Computed values

r²SCAN+rVV10 gives a surface W atom (bonded to H and 10 W, and to C and Ga of the adsorbate; level with the adsorbate-free surface's top heavy atom) beside reacted GaEt3 (split into C4H10Ga (on W) and C2H5 (on W)) on bare W(110) (coverage 0.88 per nm²) (remark: other products may be lower) a bond length W-H of 2.07 Å, a shortest bond length W-W of 2.69 Å, a longest bond length W-W of 3.20 Å, a bond length W-C (to the adsorbate) of 2.31 Å and a bond length W-Ga (to the adsorbate) of 3.01 Å.